* V₂Rh₃Pt (Cmmm, No. 65): r2SCAN unit cell dimension a 3.833 Å, lattice constant b 11.52 Å, length of lattice vector c 3.734 Å, crystal density 12.21 g cm⁻³, average nearest-neighbor distance 2.665 Å, average distance between Rh and its 12 nearest neighbours 2.688 Å